| Formula | Case | Theory | Remark | Calculated post-reaction thin-slab bandgap (products adsorbed, surface states included) [eV] |
|---|---|---|---|---|
| a-SiO2 with a free-OH surface coverage of 1.4 groups/nm² | etch step (*O)2SiF2 + HF(g) → (*O)SiF3 + *OH (HF breaking the Si-O back bond; once the site has reacted with 1 HF), Si center, neighbors before reaction F (1.58 Å), F (1.58 Å), O (1.59 Å) and O (1.61 Å), scission of the 1.59 Å bond, 1.45 nm² cell | HSE06-D3(BJ)//r2SCAN+rVV10 | one patch of a glass that a learned potential made; one site of one small amorphous model; other bonds change too; the product has a lower form; the surface is metastable, as it has a lower form | 6.78 |